First-principles data

hexagonal diamond Si, (11-20) slab, film thickness: 5.7 Å, termination: H by HSE06 => theoretical band gap 2.95 eV [observed: bulk Si (4H, P63/mmc): optical gap = 1.2 eV (single crystal)]
CaZnC2O6 [R-3] by PBE+U => theoretical band gap 4.04 eV
TaReS4 [Pm] by HSE06 => theoretical band gap 1.12 eV
RbO [Immm], (100) slab, film thickness 6.2 Å by PBE => theoretical band gap 0.65 eV